Within r2SCAN, orthorhombic Rh3 Sc2 Zr1 (Cmmm) is found to have a λ at the reflectance dip of 450 nm and a dip reflectance of 32 %.
cubic Al7 Cu16 Zr6 (Fm-3m) was studied in r2SCAN, where its nearest-neighbour Cu–Al distance equals 2.42 Å and its nearest-neighbour Zr–Cu distance equals 2.88 Å.